monoclinic In2Al2BP5 (Cm, No. 8) / hybrid DFT (HSE06) / shortest B–neighbor distance in the first coordination shell 1.982 Å / maximum distance from B to its first-shell neighbors 2.192 Å
monoclinic CsUO3Br (P21/m, No. 11), uniaxial [010] strain of +2% / hybrid DFT (HSE06) / computed E_gap 3.54 eV
monoclinic Cu2NiO2 (C2/c, No. 15), spin-parallel state / PBEsol+U / maximum local spin moment 1.612 μ_B
Pb2CrWO6 (Fm-3m) / rMS-RPBEl / density of states N(E) averaged over approximately EF ± 0.2 eV 0.219 states/eV per atom / spin polarization ratio near the Fermi energy -98.25 % / maximum local spin moment 2.539 μ_B